First-principles data

compound	space group	case	method	remark	surface energy [J/m2]
vanadium chromium iridium silicide (VCrIrSi)	F-43m	(110) surface, 6.2 Å thick	r2SCAN	doubtful: it includes the strain energy of another functional's geometry	1.98
AlTiSiN	P63mc	(10-10) surface, 7.4 Å film	r2SCAN	doubtful: the cells may differ in a second way, such as a distortion that only some of them made, so their differences needn't come from the stated change	1.26
yttrium scandium nitride (YSc4N5)	C2/m	(100) surface, 9.3 Å thick	MACE-MPA-0 (machine-learned potential)	-	2.55
intermetallic NbW	P4/nmm	(001) surface, 19.4 Å thick	PET-OMAD-S (machine-learned potential)	-	2.82
Ru2Co	P-3m1	(0001) surface, 12.6 Å film	MS-B86bl	doubtful: it includes the strain energy of another functional's geometry	2.67
palladium nickel fluoride (PdNiF6)	R-3	(11-20) surface, 12.3 Å thick	r2SCAN+rVV10	-	1.01
MgPd3Au3	P63/m	(10-10) surface, 12.8 Å film	vdW-DF3-opt2	doubtful: it includes the strain energy of another functional's geometry	1.49
TaRh2	I41/amd	(001) surface, 12.0 Å film	MACE-MPA-0 (machine-learned potential)	-	2.53
Sc5SbSe5	C2/m	(100) surface, 17.3 Å thick	HSE06	doubtful: it includes the strain energy of another functional's geometry	1.22
NiAgAl2	P4/mmm	(110) surface, 12.3 Å film	LDA	doubtful: it includes the strain energy of another functional's geometry	1.47
dimagnesium tricarbide	C2/m	(010) surface, 7.0 Å thick	PBEsol	-	0.78
ordered PbSe0.4Te0.6	I4/mmm	(100) surface, 8.9 Å thick	mBEEF	doubtful: it includes the strain energy of another functional's geometry	0.18
scandium vanadium boride (ScV2B6)	P6/mmm	(10-10) surface, 18.1 Å thick	r2SCAN+D3(BJ)-ATM	-	4.34
hafnium zirconium carbide (HfZr2C3)	P-3m1	(10-10) surface, 11.4 Å thick	r2SCAN+rVV10+SOC	-	4.23
Y5Sn3	I4/mcm	(101) surface, 10.8 Å film	PET-MAD-S 1.6 (machine-learned potential)	-	1.01
intermetallic Ti4MoIr5	P4/mmm	(110) surface, 6.1 Å thick	r2SCAN	-	2.58
TiNb4	C2/m	(100) surface, 6.7 Å film	r2SCAN+rVV10	doubtful: it includes the strain energy of another functional's geometry	2.72
intermetallic ScIrBi	F-43m	(110) surface, 11.3 Å thick	vdW-DF3-opt1	doubtful: it includes the strain energy of another functional's geometry	1.24
intermetallic Ta3Nb4Rh	P4/mmm	(110) surface, 9.2 Å thick	r2SCAN	-	2.42
intermetallic MgAg2In	Fm-3m	(110) surface, 9.4 Å thick	PET-OMat-S (machine-learned potential)	-	0.61
cesium platinum hydride (Cs2PtH4)	P42/mnm	(100) surface, 12.2 Å thick	PBEsol	-	0.18
Ca2LaSbO6	P21/c	(001) surface, 4.1 Å film	r2SCAN	-	1.54
intermetallic CrIrNi	P21/m	(010) surface, 6.2 Å thick	r2SCAN	-	2.64
Au2Zn2In	P4/mbm	(100) surface, 7.8 Å film	PBEsol	-	0.84